formula & system & method & remark & result \\
\hline
β-Si3N4(0001) with 6.0 NH2 and 6.0 NH per nm² & band of the rock of NH2 bonded to Mo (one mode per cell) at the reacting site after the step N-MoF5* + NH3 → N-MoF4(NH2)* + HF (earlier: MoF6 binds at N-H and loses F as HF; one surface proton had also moved), 1.5 nm² cell & DFT-PBEsol & such values missed their lab check in r2SCAN+rVV10; the product may have lower forms & harmonic wavenumber 696 cm-1 \\
otherwise hydrogen-saturated 2×1 silicon (001) surface & band of the bend of GeH bonded to Cl and two Si (the higher in wavenumber of 2 such; one mode per cell) at the reacting site before the step Cl* + H* → HCl(g) (with one atom from each of two neighbouring top atoms that aren't dimerised (GeH-Cl and GeH-H); each site atom also has an outer H), cell area 2.4 nm² & DFT-PBEsol & - & harmonic wavenumber 652 cm-1 \\
α-cristobalite SiO$_{2}$(101) with a single-silanol density of 4.9 nm⁻² & band of the antisymmetric C-H stretch of CH3 bonded to C (2 modes per cell) at the reacting site after the step O-H* + Si(nPr)(OMe)3 → O-Si(nPr)(OMe)2* + MeOH, cell area 1.6 nm² & DFT-PBEsol & such values missed their lab check in r2SCAN+rVV10; the product may have lower forms & harmonic wavenumber (intensity-weighted mean) 3021 cm-1 \\
monoclinic hafnium oxide & substitutional C on the O site paired with substitutional Mg on the Hf site, charge +1, at a 3-fold site of O, C1 symmetry, local vibrational mode: the only one & RPBE at r²SCAN's lattice & its lab check passed, but had no case like this & harmonic wavenumber 999 cm-1 \\
Ge(100)-(2×1) with coadsorbed OH and H (one pair per dimer, all OH along one edge of the dimer row) & gain peak (mostly the antisymmetric deformation of CH3 bonded to C) in the infrared difference spectrum (after less before, reacting groups only, field normal to the surface, 20 cm-1 line width) of the step O-H* + Hf(NEtMe)4 → O-Hf(NEtMe)3* + HNEtMe, cell area 1.3 nm² & r²SCAN+rVV10 & the product may have lower forms & harmonic wavenumber 1469 cm-1 \\